First-principles data

When ordered Sn0.25Ge0.125Si0.625 [R3m] is calculated with PET-OMat-S (machine-learned potential), the compression modulus is 64 GPa.

When TaTiCN [P4/mmm] is calculated with PET-MAD-S 1.6 (machine-learned potential), the compression modulus is 274 GPa.

We ran PET-MAD-S 1.6 (machine-learned potential) on Zn2Cd2HgSe5 [P3m1] and found that its compression modulus is 51 GPa.

We ran LAK on zinc-blende gallium monoarsenide and found that its compression modulus is 67 GPa. Measurements on it find a bulk modulus of 74.8 GPa (single crystal, 300 K, from single-crystal elastic constants).

We ran PET-OMat-S (machine-learned potential) on Ta6AlSiC4 [P-6m2] and found that its compression modulus is 232 GPa.

When La2BAlO6 [P4/mmm] is calculated with PET-OMat-S (machine-learned potential), the compression modulus is 197 GPa.

We ran PET-OMat-S (machine-learned potential) on In3BP4 [P-43m] and found that its compression modulus is 74 GPa.

When sodium bromide [P6_3/mmc] (initial symmetry P-62m) is calculated with PET-MAD-S 1.6 (machine-learned potential), the compression modulus is 21 GPa. In experiments on NaBr (Fm-3m), the bulk modulus is 19.9 GPa (298 K).